DFT results

CuAuCs2Se2 (C2/m, No. 12), (010) face, 10.8 Å thick layer | DFT-HSE06 | electron affinity: 0.92 eV
RhInO3 (Pnma, No. 62) | DFT-PBEsol | mean atomic volume: 11.0 Å3/atom
CdBeSe2 (I-42d, No. 122), boron at the beryllium position, 1 out of 8 | DFT (LDA) (remark: doubtful: it includes the strain energy of another functional's geometry) | energy of substitution: 3.39 eV
V3B4 (Immm, No. 71), (010) face, 6.0 Å thick layer | PBEsol+DMFT | largest screened d-shell local moment in the paramagnetic phase: 0.893 μ_B | largest instantaneous d-shell magnetic moment: 2.076 μ_B | m*/m_band: 1.601
ordered Zr0.5Ti0.5I2, niobium at the zirconium position in a sheet, 1 out of 6 | DFT-PBEsol | net magnetic moment of the simulation cell (spin only): 1 μ_B | maximum local spin moment: 0.280 μ_B
SnVNbTi (F-43m, No. 216) | SevenNet-l3i5 (machine-learned potential) | formation enthalpy: -0.08 eV atom⁻¹
NpLi2Na2O5 (Cm, No. 8) | HISS (remark: doubtful) | harmonic average of the effective mass of holes over crystal directions: 2.470 m0
ThSb (Pm-3m), (110) surface, 8.1 Å film | DFT-HSE06 (remark: doubtful: it includes the strain energy of another functional's geometry) | surface formation energy: 0.80 J m⁻²
KV5S8 (C2/m), neutral S vacancy (site 1 of 4), 28-atom cell | optB88-vdW | DOS within ~0.4 eV of EF: 0.739 states/eV per atom | spin polarization ratio near the Fermi energy: 42.93 % | net magnetic moment of the simulation cell (spin only): 19.63 μ_B | maximum local spin moment: 2.453 μ_B
CuIr2Mg3 (Cmmm, No. 65) | PET-MAD-S 1.6 (machine-learned potential) | K0: 117 GPa
CaRuCuSi2, (100) film, about 8 Å thick | DFT-HSE06 | electron work function: 3.91 eV
Ga2PtHf2 (C2/m, No. 12) | DFT-PBEsol | DOS within ~0.2 eV of EF: 0.661 states/eV per atom | isotropic shear modulus μ (Hill approximation): 59.49 GPa | E_VRH: 157.6 GPa | Hill-averaged Poisson ratio: 0.325 | vL (polycrystal): 4.185 km s⁻¹ | polycrystalline transverse sound velocity: 2.132 km s⁻¹
BiSn5Se6 (C2/m, No. 12) | DFT-r2SCAN | length of lattice vector a: 7.258 Å | lattice constant b: 12.67 Å | c-axis lattice parameter: 7.599 Å
Co8PdPtNi4 (Pm) | PET-OMat-S (machine-learned potential) | isotropic shear modulus μ (Hill approximation): 96.30 GPa | E_VRH: 244.7 GPa | max. Γ phonon freq. (computed cell): 312.8 cm-1 | enthalpy of mixing ΔH_mix from the R3m end members Co4PtNi2 and Co4PdNi2: -1.274 meV/atom | Hill-averaged Poisson ratio: 0.271 | vL (polycrystal): 5.471 km s⁻¹
Ag2RhF8 (C2/m, No. 12), (100) face, 9.6 Å thick layer | AM05 (remark: doubtful: it includes the strain energy of another functional's geometry) | surface formation energy: 0.18 J m⁻²
rhombohedral La2MnNiO6 (R-3), Mg substituting for Ni, 1 in 4 | DFT-PBEsol | net magnetic moment of the simulation cell (spin only): 18 μ_B | maximum local spin moment: 2.647 μ_B